Calculated properties

crystal & space group & functional & result \\
\hline
SnSi$_{2}$Ge$_{3}$ & P3m1, no. 156 & GFN1-xTB (tight binding) & elastic constant C44 26.58 GPa \\
Nb$_{2}$Si$_{3}$C$_{5}$ & R3m, no. 160 & MACE-MPA-0 (machine-learned potential) & elastic constant C44 70.38 GPa; Poisson's ratio (Hill average) 0.301 \\
Sc$_{2}$BiO$_{4}$Br & P4/mmm, no. 123 & MACE-MPA-0 (machine-learned potential) & elastic constant C44 7.96 GPa; Poisson's ratio (Hill average) 0.357 \\
HfTaNbC3 & P3m1 & MACE-MPA-0 (machine-learned potential) & elastic constant C44 229.1 GPa \\